Relaxed structures from a DFT study of interstitial H near the interface of SiO2 on Si0.75Ge0.25(110) strained to Si

They can include metastable forms and reference structures, such as a clean host or a free molecule. Learned potentials proposed many of the starting structures, and made any amorphous part.

A periodic cell (Ge24H7O73Si128, net moment 1 μB), relaxed in r2SCAN:
232
Lattice="10.8886 0 0 0 11.5491 0 -0.1192 0.8476 31.2664" pbc="T T T"
Si 1.485 0.322 0.622
Si 7.925 2.161 0.639
Si 1.502 4.096 0.556
Si 7.961 6.076 0.63
Si 2.856 6.038 0.684
Si 1.456 7.899 0.654
Si 2.719 9.881 0.706
Si 2.892 2.202 0.78
Si 6.675 4.134 0.839
Si 6.707 8.034 0.843
Si 8.069 9.935 0.81
Si 6.626 0.214 0.856
Si -0.004 0.299 2.507
Si 9.487 2.198 2.458
Si 0.01 4.116 2.46
Si 9.487 6.021 2.465
Ge 0.007 7.947 2.571
Si 9.532 9.921 2.624
Si 4.02 6.046 2.716
Si 3.98 9.901 2.694
Si 5.34 0.244 2.784
Si 4.038 2.178 2.793
Ge 5.393 4.12 2.813
Ge 5.388 7.992 2.793
Si 1.23 0.264 4.543
Si 8.152 2.187 4.469
Si 1.275 4.155 4.494
Si 8.19 6.038 4.496
Si 6.776 0.283 4.62
Ge 2.603 2.194 4.65
Si 2.658 6.041 4.608
Si 1.288 7.936 4.611
Ge 2.634 9.894 4.635
Ge 8.175 9.897 4.606
Si 6.847 4.123 4.662
Si 6.813 7.939 4.673
Si 10.841 0.237 6.511
Ge 9.459 2.164 6.484
Ge 10.858 4.146 6.499
Si 4.07 6.036 6.509
Si 9.485 6.081 6.466
Si 5.447 0.249 6.562
Ge 4.066 2.202 6.595
Si 5.46 4.138 6.56
Si 5.422 7.964 6.572
Si 10.853 7.97 6.551
Si 4.07 9.892 6.564
Si 9.503 9.882 6.584
Ge 8.111 6.056 8.424
Ge 1.334 0.262 8.473
Si 6.782 0.258 8.49
Si 2.691 2.215 8.536
Si 8.115 2.184 8.471
Si 1.323 4.1 8.483
Si 6.763 4.096 8.497
Ge 2.706 6.043 8.479
Si 1.327 7.991 8.478
Si 6.737 8.003 8.525
Si 2.728 9.869 8.503
Si 8.138 9.891 8.502
Si 9.482 2.182 10.394
Si -0.021 4.077 10.412
Si 4.071 6.082 10.438
Ge 9.54 6.058 10.396
Si 0.008 8.014 10.436
Si 9.506 9.895 10.415
Ge 5.396 11.808 10.443
Si 10.845 11.814 10.441
Si 4.004 2.196 10.467
Ge 5.406 4.118 10.465
Si 5.419 7.982 10.481
Si 4.027 9.858 10.465
Si 8.122 2.186 12.319
Si 2.672 2.185 12.399
Si 1.313 4.101 12.354
Si 6.776 4.093 12.419
Ge 2.671 6.062 12.361
Ge 8.131 6.052 12.382
Si 1.297 8.016 12.406
Si 6.73 7.984 12.437
Si 2.701 9.888 12.417
Ge 8.149 9.893 12.388
Si 1.341 11.8 12.358
Si 6.764 11.834 12.398
Ge 9.533 2.219 14.238
Si 4.052 2.177 14.311
Si 5.42 4.077 14.343
Si 0.007 4.158 14.306
Ge 4.087 6.064 14.345
Si 9.537 6.069 14.295
Si 5.404 11.823 14.317
Si -0.028 7.988 14.355
Si 5.413 8.032 14.399
Si 4.025 9.92 14.396
Si 9.48 9.865 14.375
Ge 0.014 11.772 14.352
Ge 8.183 2.201 16.239
Si 1.431 4.087 16.181
Ge 8.078 6.069 16.177
Si 6.744 11.817 16.237
Si 2.77 2.167 16.269
Si 6.735 4.112 16.283
Si 2.707 6.029 16.285
Si 8.079 9.909 16.264
Si 1.359 11.84 16.331
Ge 1.314 7.989 16.375
Si 6.684 8.03 16.392
Si 2.747 9.934 16.408
Si 9.515 5.946 18.022
Si 9.719 2.286 18.081
Si 0.168 4.201 18.113
Si 4.1 2.185 18.219
Si 5.396 4.13 18.234
Si 4.004 6.02 18.221
Si 9.411 9.947 18.171
Si 5.487 11.833 18.207
Si 10.675 7.966 18.271
Si -0.013 11.77 18.254
Si 5.296 7.958 18.367
Si 4.042 10.001 18.423
O 8.566 5.47 19.318
H 3.196 2.158 19.41
O 8.454 2.667 19.372
H 7.798 1.94 19.508
O 1.018 4.349 19.533
O 6.599 11.905 19.482
O 3.091 6 19.593
O 8.533 10.091 19.578
O 0.86 11.587 19.638
O 6.313 4.1 19.653
O 6.113 7.67 19.801
O 3.158 10.31 19.798
Si 7.874 4.199 19.972
Si 7.445 10.888 20.45
Si 1.898 5.354 20.461
Si 0.278 7.937 20.55
Si 1.786 10.66 20.599
O 0.996 6.559 21.049
O 1.097 9.26 21.011
H 9.849 7.995 21.213
O 6.566 9.79 21.241
Si 6.098 8.23 21.311
O 8.329 4.1 21.482
O 8.11 11.914 21.516
O 2.495 4.522 21.699
O 4.629 8.233 22.003
O 1.958 11.477 21.972
O 7.012 7.277 22.273
O 3.114 2.11 22.605
O 4.958 3.993 22.577
Si 3.361 3.7 22.754
Si 7.717 0.846 23.018
O 6.63 2.034 22.991
Si 8.745 4.615 22.955
O 9.187 6.177 22.987
Si 2.097 0.99 23.177
O 9.979 3.734 23.47
Si 8.117 7.305 23.477
Si 6.088 3.426 23.603
Si 4.45 8.348 23.613
O 0.724 1.71 23.651
O 8.432 8.898 23.665
O 9.047 1.289 23.786
O 7.37 4.399 23.797
O 7.021 11.175 23.775
O 3.213 9.294 23.989
Si 10.227 2.303 24.2
O 4.127 6.871 24.216
O 5.832 8.933 24.243
O 2.949 4.066 24.285
Si 7.234 9.728 24.423
O 2.693 11.787 24.484
O 0.788 10.088 24.825
H 0.357 9.234 24.894
O 5.357 3.277 25.047
O 7.842 6.862 25.032
Si 2.386 10.273 24.984
Si 3.91 3.807 25.575
O 10.133 2.544 25.801
Si 3.62 6.706 25.754
O 2.015 6.96 25.854
O 7.593 9.949 25.98
O 10.297 7.161 26.113
O 9.07 4.888 26.325
O 4.026 5.244 26.32
Si 8.815 6.486 26.281
H 6.667 0.727 26.497
O 3.275 2.69 26.531
O 2.857 10.022 26.517
O 4.381 7.859 26.577
Si 0.81 7.039 26.93
Si 9.46 3.45 26.966
Si 6.763 10.91 27.011
O 5.302 10.287 27.193
Si 4.069 9.279 27.293
O 8.122 2.806 27.62
O 8.134 7.048 27.628
O 1.37 1.319 27.788
O 0.875 5.764 27.89
O 1.006 8.317 27.882
Si 2.649 2.286 27.955
O 10.468 3.599 28.223
O 7.475 10.895 28.459
O 9.863 12.042 28.551
O 2.173 3.639 28.716
O 9.68 9.44 28.708
Si 0.791 4.471 28.834
O 3.846 8.883 28.847
O 3.734 1.486 28.852
O 7.376 4.959 28.908
Si 7.443 3.36 28.99
Si 7.421 6.557 28.99
Si 0.538 12.135 28.962
O 5.919 2.846 29.069
O 5.914 7.152 29.072
Si 0.355 9.193 29.059
O 1.111 10.626 29.122
Si 8.934 10.825 29.103
Si 4.797 2.068 29.923
Si 4.761 7.989 29.854
O 8.298 2.917 30.305
O 8.312 6.984 30.286
O 0.663 1.343 30.389
O 0.548 4.874 30.378
O 0.478 8.517 30.518
O 3.778 6.979 30.655
O 8.867 10.912 30.708
O 5.519 0.908 30.783
H 3.544 10.746 30.831
O 3.992 3.055 30.918
O 5.512 9.005 30.858
H 5.585 5.027 30.984

A periodic cell (Ge24H7O73Si128, charge +1), relaxed in r2SCAN:
232
Lattice="10.8886 0 0 0 11.5491 0 -0.1192 0.8476 31.2664" pbc="T T T"
Si 1.51 4.102 0.54
Si 1.494 0.327 0.616
Si 7.934 2.163 0.63
Si 7.97 6.079 0.631
Si 1.461 7.904 0.649
Si 2.863 6.044 0.67
Si 2.725 9.885 0.7
Si 6.636 0.216 0.848
Si 2.899 2.207 0.767
Si 6.684 4.136 0.832
Si 6.718 8.038 0.843
Si 8.078 9.938 0.802
Si 0.005 0.304 2.503
Si 9.496 2.203 2.453
Si 0.02 4.12 2.452
Si 9.497 6.024 2.463
Ge 0.016 7.95 2.569
Si 9.543 9.925 2.616
Si 4.028 6.049 2.705
Si 3.988 9.905 2.689
Si 5.346 0.248 2.776
Si 4.045 2.182 2.783
Ge 5.401 4.123 2.805
Ge 5.394 7.995 2.79
Si 1.238 0.268 4.539
Si 8.159 2.192 4.462
Si 1.284 4.157 4.486
Si 8.198 6.041 4.49
Si 6.783 0.287 4.61
Ge 2.612 2.197 4.64
Si 2.666 6.044 4.598
Si 1.299 7.941 4.607
Ge 2.642 9.899 4.63
Ge 8.182 9.901 4.595
Si 6.854 4.126 4.654
Si 6.823 7.943 4.667
Si 10.846 0.24 6.504
Ge 9.463 2.165 6.478
Ge -0.024 4.145 6.49
Si 4.078 6.037 6.5
Si 9.494 6.083 6.461
Si 10.859 7.975 6.546
Si 5.454 0.253 6.552
Ge 4.073 2.203 6.585
Si 5.466 4.138 6.55
Si 5.43 7.967 6.565
Si 4.078 9.894 6.557
Si 9.508 9.884 6.574
Ge 8.118 6.055 8.417
Ge 1.34 0.26 8.466
Si 6.787 0.259 8.482
Si 2.697 2.213 8.525
Si 8.121 2.183 8.468
Si 1.33 4.099 8.476
Si 6.771 4.095 8.488
Ge 2.712 6.042 8.468
Si 1.334 7.988 8.473
Si 6.743 7.998 8.52
Si 2.733 9.868 8.495
Si 8.14 9.89 8.492
Si 9.484 2.179 10.398
Si -0.018 4.077 10.406
Si 4.071 6.075 10.426
Ge 9.539 6.053 10.391
Si 0.013 8.009 10.427
Si 9.509 9.889 10.409
Si -0.041 11.81 10.432
Ge 5.4 11.806 10.435
Si 4.006 2.193 10.46
Ge 5.411 4.115 10.453
Si 5.422 7.977 10.474
Si 4.029 9.855 10.465
Si 8.126 2.181 12.33
Ge 2.669 6.053 12.35
Si 2.672 2.178 12.389
Si 1.311 4.09 12.351
Si 6.777 4.085 12.407
Ge 8.13 6.042 12.377
Si 1.302 8.009 12.405
Si 6.737 7.978 12.431
Si 2.701 9.89 12.416
Ge 8.155 9.884 12.382
Si 1.336 11.796 12.355
Si 6.772 11.821 12.39
Si 4.052 2.16 14.296
Ge 9.516 2.209 14.271
Si 0.002 4.145 14.303
Si 5.418 4.062 14.323
Ge 4.086 6.051 14.334
Si 9.521 6.055 14.304
Ge 0.004 11.765 14.345
Si 5.412 11.812 14.305
Si -0.031 7.967 14.356
Si 5.419 8.015 14.392
Si 9.478 9.849 14.372
Si 4.028 9.904 14.385
Si 1.447 4.077 16.166
Ge 8.068 6.052 16.196
Si 6.739 11.806 16.241
Si 2.773 2.152 16.252
Ge 8.164 2.189 16.288
Si 6.72 4.098 16.272
Si 2.729 6.015 16.283
Si 8.074 9.895 16.263
Si 1.366 11.825 16.315
Ge 1.302 7.952 16.368
Si 6.678 8.012 16.393
Si 2.716 9.896 16.38
Si 9.522 5.928 18.035
Si 9.724 2.262 18.121
Si 0.187 4.187 18.096
Si 4.087 2.159 18.211
Si 5.414 4.085 18.231
Si 4.028 5.986 18.232
Si 9.411 9.944 18.168
Si 0.005 11.751 18.248
Si 5.431 11.784 18.182
Si 10.674 7.956 18.273
Si 5.295 7.94 18.381
Si 3.996 9.957 18.39
H 3.172 2.148 19.392
O 8.617 5.431 19.351
O 1.017 4.327 19.525
O 6.46 11.76 19.483
O 8.67 2.641 19.558
O 6.393 4.009 19.594
O 3.075 5.988 19.573
O 8.557 10.134 19.577
O 0.855 11.571 19.642
O 6.132 7.7 19.806
O 3.132 10.269 19.773
Si 7.922 4.163 20.01
H 8.479 1.916 20.207
Si 7.423 10.886 20.435
Si 1.898 5.335 20.457
Si 0.278 7.925 20.56
Si 1.785 10.645 20.606
O 0.994 6.54 21.041
O 1.086 9.252 21.026
H 9.839 7.973 21.201
Si 6.129 8.226 21.334
O 6.663 9.765 21.305
O 8.069 12.042 21.411
O 8.26 4.114 21.547
O 2.514 4.507 21.684
O 4.649 8.251 22
O 1.984 11.482 21.96
O 7.019 7.251 22.291
O 3.152 2.111 22.598
O 4.979 4.019 22.595
Si 3.383 3.704 22.757
Si 7.73 0.886 22.979
O 6.638 2.061 23.017
Si 8.747 4.626 23.004
O 9.201 6.181 23.011
Si 2.129 0.996 23.171
O 10.001 3.743 23.46
Si 8.127 7.308 23.496
O 0.757 1.726 23.636
Si 6.097 3.451 23.638
Si 4.467 8.364 23.613
O 9.093 1.296 23.7
O 8.453 8.897 23.658
O 7.072 11.177 23.691
O 7.389 4.404 23.87
O 3.226 9.304 23.984
Si 10.254 2.308 24.18
O 4.148 6.886 24.214
O 5.851 8.962 24.229
O 2.949 4.072 24.279
Si 7.259 9.751 24.395
O 2.716 11.792 24.477
O 0.799 10.107 24.81
H 0.355 9.265 24.933
O 7.849 6.877 25.049
Si 2.397 10.281 24.983
O 5.348 3.284 25.066
Si 3.899 3.818 25.581
O 10.121 2.532 25.78
Si 3.631 6.722 25.75
O 2.027 6.986 25.847
O 7.612 10.006 25.944
O 10.312 7.172 26.114
O 9.094 4.894 26.315
O 4.018 5.257 26.318
Si 8.834 6.492 26.288
H 6.663 0.762 26.49
O 3.258 2.7 26.529
O 2.861 10.024 26.515
O 4.399 7.871 26.573
Si 0.826 7.046 26.929
Si 9.47 3.451 26.953
Si 6.769 10.94 26.99
O 5.313 10.304 27.159
Si 4.085 9.292 27.285
O 8.131 2.815 27.612
O 8.158 7.05 27.637
O 1.376 1.318 27.79
O 0.899 5.759 27.872
O 1.016 8.314 27.896
Si 2.652 2.286 27.959
O 10.486 3.596 28.204
O 7.479 10.907 28.439
O 9.866 12.046 28.545
O 2.181 3.634 28.731
O 9.682 9.444 28.698
O 3.746 1.487 28.845
Si 0.801 4.472 28.825
O 3.872 8.904 28.842
O 7.386 4.963 28.912
Si 7.455 3.364 28.984
Si 7.436 6.561 28.994
Si 0.539 12.136 28.962
O 5.933 2.848 29.066
O 5.931 7.161 29.074
Si 0.354 9.195 29.061
O 1.112 10.627 29.129
Si 8.934 10.83 29.09
Si 4.775 8 29.848
Si 4.809 2.069 29.916
O 8.311 2.919 30.3
O 8.326 6.987 30.292
O 0.661 1.345 30.39
O 0.549 4.883 30.367
O 0.468 8.525 30.525
O 3.786 6.992 30.644
O 8.864 10.913 30.696
O 5.53 0.908 30.777
H 3.556 10.749 30.831
O 4.007 3.054 30.916
O 5.521 9.011 30.862
H 5.59 5.034 30.981

A periodic cell (Ge24H7O73Si128, charge +1), relaxed in r2SCAN:
232
Lattice="10.8886 0 0 0 11.5491 0 -0.1192 0.8476 31.2664" pbc="T T T"
Si 1.511 4.101 0.546
Si 1.492 0.326 0.613
Si 7.932 2.162 0.629
Si 7.967 6.079 0.63
Si 1.464 7.903 0.65
Si 2.864 6.042 0.675
Si 2.725 9.886 0.698
Si 6.634 0.215 0.848
Si 2.899 2.206 0.768
Si 6.683 4.136 0.832
Si 6.714 8.037 0.84
Si 8.076 9.936 0.803
Si 9.496 2.204 2.45
Si 0.004 0.305 2.5
Si 0.019 4.122 2.453
Si 9.497 6.026 2.462
Ge 0.016 7.952 2.567
Si 9.542 9.926 2.617
Si 4.03 6.05 2.709
Si 3.988 9.907 2.687
Si 5.347 0.249 2.777
Si 4.046 2.182 2.783
Ge 5.402 4.123 2.805
Ge 5.394 7.997 2.789
Si 1.238 0.271 4.535
Si 8.159 2.194 4.457
Si 1.285 4.16 4.484
Si 8.199 6.044 4.488
Si 6.784 0.289 4.61
Ge 2.612 2.199 4.638
Si 2.666 6.047 4.597
Si 1.299 7.944 4.604
Ge 2.643 9.902 4.628
Ge 8.183 9.904 4.594
Si 6.856 4.129 4.652
Si 6.824 7.947 4.665
Si 10.847 0.244 6.499
Ge 9.465 2.169 6.471
Ge -0.024 4.149 6.487
Si 5.467 4.143 6.548
Si 4.08 6.042 6.497
Si 9.496 6.087 6.459
Si 10.86 7.979 6.543
Si 5.455 0.257 6.552
Ge 4.074 2.207 6.582
Si 5.431 7.971 6.562
Si 4.079 9.898 6.554
Si 9.51 9.889 6.571
Ge 8.12 6.061 8.416
Ge 1.342 0.266 8.459
Si 6.789 0.264 8.481
Si 2.698 2.22 8.52
Si 8.123 2.188 8.459
Si 1.331 4.106 8.471
Si 6.774 4.101 8.484
Ge 2.713 6.048 8.463
Si 1.335 7.994 8.469
Si 6.747 8.004 8.515
Si 2.734 9.873 8.491
Si 8.143 9.896 8.488
Si 9.487 2.187 10.385
Si -0.015 4.085 10.401
Ge 5.412 4.123 10.448
Si 4.073 6.083 10.419
Ge 9.54 6.06 10.392
Si 0.015 8.016 10.424
Si 9.512 9.898 10.402
Si -0.037 11.818 10.424
Ge 5.401 11.813 10.435
Si 4.009 2.2 10.453
Si 5.424 7.984 10.468
Si 4.032 9.861 10.46
Si 8.128 2.191 12.313
Si 1.316 4.101 12.344
Ge 2.674 6.063 12.343
Si 1.343 11.802 12.344
Si 2.675 2.186 12.381
Si 6.777 4.093 12.404
Ge 8.131 6.052 12.38
Si 1.304 8.017 12.401
Si 6.739 7.989 12.424
Si 2.706 9.897 12.41
Ge 8.155 9.893 12.37
Si 6.775 11.831 12.389
Ge 9.521 2.216 14.241
Si 4.061 2.162 14.285
Si 5.412 4.078 14.321
Si 0.006 4.154 14.29
Ge 4.098 6.076 14.325
Si 9.523 6.062 14.308
Si -0.032 7.98 14.349
Ge -0.002 11.767 14.32
Si 5.423 11.819 14.314
Si 5.428 8.036 14.389
Si 4.03 9.92 14.383
Si 9.472 9.856 14.358
Si 2.71 2.14 16.19
Si 1.442 4.105 16.159
Si 6.781 4.065 16.224
Ge 8.096 6.064 16.228
Si 6.774 11.826 16.238
Ge 8.238 2.172 16.284
Si 2.718 6.041 16.252
Si 8.093 9.904 16.263
Si 1.303 11.815 16.321
Ge 1.297 7.98 16.363
Si 6.694 8.025 16.385
Si 2.709 9.923 16.371
Si 0.206 4.195 18.09
Si 9.553 5.956 18.08
Si 3.888 1.894 18.197
Si 9.678 2.331 18.208
Si 5.609 4.433 18.212
Si 3.991 6.121 18.206
Si 9.403 9.967 18.187
Si 5.509 11.767 18.207
Si 10.685 7.991 18.269
Si -0.044 11.806 18.281
Si 5.318 8.012 18.376
Si 3.991 9.996 18.382
H 4.429 3.35 18.489
H 2.993 1.904 19.387
O 8.624 2.775 19.401
O 8.676 5.533 19.42
O 1.089 4.332 19.492
O 6.448 11.756 19.547
O 6.437 4.213 19.588
O 3.119 6.005 19.582
O 8.509 10.098 19.57
O 0.862 11.571 19.634
O 6.109 7.692 19.802
O 3.146 10.307 19.769
Si 8.023 4.162 19.982
Si 1.928 5.341 20.454
Si 7.43 10.87 20.49
Si 0.293 7.93 20.556
Si 1.787 10.656 20.606
O 1.01 6.541 21.019
O 1.119 9.247 21.017
H 9.859 7.981 21.203
Si 6.114 8.2 21.343
O 6.629 9.735 21.312
O 8.278 4.128 21.54
O 8.101 11.905 21.524
O 2.544 4.518 21.678
O 4.63 8.209 22.002
O 1.981 11.485 21.96
O 7.011 7.224 22.291
O 3.134 2.112 22.591
O 4.99 3.995 22.593
Si 3.395 3.699 22.76
Si 7.729 0.846 23.028
O 6.642 2.031 23.024
Si 8.752 4.613 22.994
O 9.205 6.175 23.027
Si 2.119 0.995 23.177
O 10.002 3.731 23.472
Si 8.117 7.29 23.499
Si 6.112 3.425 23.635
Si 4.45 8.34 23.614
O 0.747 1.711 23.65
O 8.428 8.884 23.662
O 9.074 1.28 23.777
O 7.038 11.176 23.795
O 7.397 4.385 23.869
O 3.21 9.287 23.978
Si 10.246 2.299 24.199
O 4.13 6.865 24.221
O 5.832 8.932 24.233
O 2.958 4.066 24.281
Si 7.237 9.722 24.424
O 2.72 11.782 24.473
O 0.794 10.107 24.809
H 0.346 9.266 24.922
Si 2.393 10.272 24.977
O 5.355 3.273 25.065
O 7.836 6.864 25.055
Si 3.909 3.808 25.582
O 10.146 2.54 25.801
Si 3.624 6.706 25.76
O 2.021 6.966 25.856
O 7.591 9.925 25.985
O 10.303 7.173 26.118
O 9.093 4.893 26.33
O 4.02 5.244 26.328
Si 8.826 6.488 26.29
H 6.695 0.72 26.496
O 3.261 2.692 26.53
O 2.856 10.014 26.51
O 4.39 7.86 26.579
Si 0.816 7.041 26.932
Si 9.472 3.449 26.962
Si 6.77 10.902 27.008
O 5.298 10.301 27.184
Si 4.074 9.282 27.288
O 8.129 2.811 27.614
O 8.152 7.048 27.641
O 1.371 1.316 27.792
O 0.88 5.76 27.886
O 1.018 8.313 27.893
Si 2.647 2.285 27.957
O 10.474 3.593 28.227
O 7.473 10.879 28.463
O 9.861 12.037 28.548
O 2.176 3.634 28.728
O 9.685 9.434 28.708
Si 0.794 4.47 28.832
O 3.855 8.89 28.846
O 3.737 1.486 28.852
O 7.381 4.96 28.921
Si 7.452 3.361 28.983
Si 7.432 6.558 28.995
Si 0.535 12.133 28.962
O 5.929 2.843 29.067
O 5.927 7.159 29.079
Si 0.359 9.191 29.062
O 1.111 10.625 29.133
Si 8.935 10.818 29.098
Si 4.769 7.995 29.849
Si 4.805 2.068 29.916
O 8.306 2.915 30.301
O 8.324 6.985 30.294
O 0.656 1.344 30.391
O 0.55 4.881 30.377
O 0.478 8.518 30.525
O 3.787 6.984 30.652
O 8.874 10.908 30.706
O 5.523 0.908 30.782
H 3.557 10.749 30.83
O 4.006 3.057 30.919
O 5.512 9.009 30.864
H 5.586 5.034 30.984

A periodic cell (Ge24H7O73Si128, net moment 1 μB), relaxed in r2SCAN:
232
Lattice="10.8886 0 0 0 11.5491 0 -0.1192 0.8476 31.2664" pbc="T T T"
Si 1.509 0.333 0.609
Si 7.943 2.177 0.646
Si 1.524 4.099 0.552
Si 7.981 6.091 0.617
Si 1.475 7.912 0.647
Si 2.872 6.048 0.676
Si 2.74 9.893 0.702
Si 2.914 2.21 0.786
Si 6.692 4.151 0.833
Si 6.729 8.051 0.83
Si 8.092 9.954 0.797
Si 6.647 0.229 0.868
Si 0.013 0.316 2.495
Si 9.505 2.217 2.463
Si 0.028 4.135 2.459
Si 9.502 6.038 2.458
Ge 0.024 7.963 2.565
Si 9.549 9.937 2.616
Si 4.033 6.064 2.713
Si 3.998 9.918 2.693
Si 5.356 0.26 2.791
Si 4.056 2.194 2.799
Ge 5.409 4.139 2.806
Ge 5.407 8.009 2.783
Si 1.241 0.285 4.536
Si 8.164 2.209 4.47
Si 1.288 4.176 4.498
Si 8.204 6.058 4.49
Si 6.79 0.303 4.625
Si 2.671 6.063 4.608
Si 1.299 7.958 4.61
Ge 2.647 9.915 4.631
Ge 8.189 9.916 4.6
Ge 2.615 2.214 4.652
Si 6.858 4.144 4.657
Si 6.826 7.959 4.67
Si 10.848 0.257 6.506
Ge 9.467 2.185 6.486
Ge -0.021 4.166 6.506
Si 4.075 6.058 6.515
Si 9.494 6.102 6.465
Si 10.859 7.993 6.548
Si 5.454 0.272 6.564
Ge 4.072 2.223 6.601
Si 5.464 4.159 6.551
Si 5.429 7.984 6.57
Si 4.078 9.912 6.561
Si 9.508 9.903 6.585
Ge 8.113 6.075 8.42
Ge 1.336 0.279 8.472
Si 6.781 0.28 8.496
Si 2.692 2.233 8.542
Si 8.117 2.203 8.471
Si 1.324 4.121 8.502
Si 6.765 4.116 8.487
Ge 2.707 6.064 8.489
Si 1.327 8.012 8.477
Si 6.736 8.019 8.528
Si 2.731 9.886 8.494
Si 8.134 9.911 8.499
Si 10.836 0.282 10.432
Si 9.474 2.199 10.402
Si -0.03 4.097 10.434
Ge 5.401 4.132 10.447
Ge 9.532 6.074 10.396
Si -0.006 8.032 10.423
Si 9.494 9.915 10.418
Ge 5.389 11.825 10.448
Si 3.997 2.213 10.481
Si 4.063 6.093 10.453
Si 5.414 7.994 10.484
Si 4.024 9.872 10.461
Si 8.113 2.193 12.328
Si 2.655 2.199 12.411
Si 1.286 4.106 12.393
Si 6.763 4.101 12.397
Ge 2.647 6.066 12.375
Ge 8.118 6.057 12.379
Si 1.276 8.021 12.397
Si 6.715 7.99 12.449
Si 2.674 9.895 12.395
Ge 8.136 9.902 12.4
Si 1.327 11.815 12.351
Si 6.746 11.846 12.414
Si 4.011 2.2 14.337
Ge 9.498 2.198 14.266
Si -0.037 4.142 14.345
Si 5.39 4.088 14.295
Si 9.513 6.071 14.303
Si -0.04 7.976 14.349
Si 5.344 11.822 14.31
Ge 4.03 6.048 14.385
Si 5.372 8.021 14.389
Si 3.999 9.911 14.351
Si 9.473 9.866 14.386
Ge 0.009 11.776 14.352
Ge 8.071 2.136 16.208
Si 6.728 4.106 16.201
Ge 8.049 6.094 16.177
Si 6.64 11.777 16.247
Si 2.759 2.176 16.336
Si 1.293 4.013 16.299
Ge 1.342 7.951 16.334
Si 2.726 9.897 16.342
Si 8.044 9.918 16.257
Si 1.383 11.822 16.316
Si 2.671 5.925 16.371
Si 6.639 8.033 16.383
Si 9.483 6.299 18.027
Si 9.4 10.071 18.146
Si 9.24 1.915 18.249
Si 5.574 4.062 18.215
Si 0.035 4.498 18.219
Si 10.76 8.175 18.223
Si 5.386 11.743 18.242
Si 0.027 11.856 18.215
Si 4.147 2.189 18.273
Si 4.085 5.916 18.268
Si 5.261 7.924 18.369
Si 3.941 9.928 18.379
O 9.505 3.535 18.889
H 8.244 1.499 19.254
O 6.805 3.95 19.37
O 8.599 5.939 19.417
H 3.245 2.247 19.464
O 0.959 4.507 19.57
O 8.532 10.133 19.552
O 6.339 11.633 19.585
O 0.863 11.691 19.625
O 3.213 5.882 19.667
O 3.025 10.193 19.742
Si 8.284 4.407 19.784
O 6.083 7.668 19.8
Si 1.925 5.427 20.509
Si 0.254 8.021 20.527
Si 7.411 10.825 20.478
Si 1.729 10.704 20.584
O 1.111 6.722 21.017
H 9.801 7.934 21.124
O 0.916 9.396 21.065
O 8.643 4.084 21.299
Si 6.11 8.159 21.334
O 6.704 9.662 21.348
O 8.065 11.891 21.504
O 2.391 4.566 21.78
O 2.015 11.509 21.939
O 4.627 8.211 22.001
O 6.976 7.161 22.294
O 4.913 4.008 22.513
O 3.076 2.147 22.622
Si 3.325 3.732 22.774
Si 8.839 4.599 22.824
O 6.551 1.996 22.95
O 9.232 6.173 22.925
Si 7.674 0.84 22.992
Si 2.091 0.993 23.173
Si 6.084 3.439 23.496
O 10.024 3.745 23.483
O 7.399 4.379 23.544
Si 8.12 7.24 23.459
O 0.69 1.656 23.642
Si 4.448 8.335 23.609
O 8.992 1.345 23.746
O 8.419 8.835 23.651
O 7.037 11.158 23.787
O 3.211 9.284 23.98
Si 10.211 2.294 24.187
O 4.127 6.861 24.219
O 5.829 8.917 24.239
O 2.976 4.087 24.32
Si 7.24 9.696 24.403
O 2.699 11.785 24.472
O 0.797 10.082 24.834
H 0.377 9.22 24.856
O 5.428 3.365 24.985
O 7.864 6.775 25.008
Si 2.397 10.272 24.977
Si 3.982 3.828 25.575
O 10.128 2.504 25.794
Si 3.641 6.705 25.764
O 2.036 6.942 25.87
O 7.604 9.906 25.965
O 10.312 7.137 26.099
O 9.095 4.855 26.336
O 4.073 5.255 26.342
Si 8.836 6.449 26.269
H 6.7 12.254 26.439
O 3.392 2.682 26.533
O 2.881 10.031 26.508
O 4.402 7.869 26.57
Si 0.819 7.031 26.93
Si 9.482 3.415 26.969
Si 6.793 10.899 26.98
O 5.327 10.294 27.197
Si 4.092 9.288 27.286
O 8.144 2.787 27.638
O 8.15 7.033 27.607
O 1.425 1.324 27.759
Si 2.706 2.29 27.935
O 0.865 5.765 27.903
O 1.012 8.317 27.872
O 10.508 3.563 28.213
O 7.513 10.923 28.425
O 9.908 12.057 28.532
O 2.215 3.65 28.675
O 9.701 9.459 28.707
Si 0.818 4.454 28.823
O 3.863 8.886 28.84
O 3.761 1.486 28.864
O 7.401 4.958 28.909
Si 0.586 12.145 28.935
Si 7.468 3.36 28.999
Si 7.442 6.558 28.977
Si 0.377 9.204 29.048
O 5.943 2.853 29.083
O 5.935 7.155 29.065
O 1.146 10.63 29.1
Si 8.963 10.853 29.085
Si 4.782 7.996 29.844
Si 4.819 2.075 29.934
O 8.323 2.926 30.317
O 8.333 6.993 30.273
O 0.713 1.354 30.363
O 0.579 4.845 30.373
O 0.499 8.535 30.51
O 3.802 6.989 30.654
O 8.879 10.952 30.69
O 5.537 0.918 30.799
O 5.535 9.016 30.844
H 3.568 10.754 30.83
O 4.012 3.068 30.923
H 5.604 5.037 30.977
